cadmium telluride [F-43m, No. 216], Cd-site Mg in the core of the 30° Cd-core Shockley partial, Burgers vector 1/6⟨112⟩, line along ⟨110⟩, glide plane (111), core structure: glide set, unreconstructed, one defect per 18.5 Å of line
functional: r2SCAN meta-GGA
distance between Mg and its closest neighboring atom at the core, charge 0: 2.77 Å
Loewdin partial charge of the magnesium atom at the dislocation core, for overall defect charge 0: 1.36 e
distance of the lowest-energy site from the dislocation core centre, charge state 0: 4.6 Å
percentage excess in Voronoi volume, in the pristine core, at its preferred site in charge state 0: -2.0 %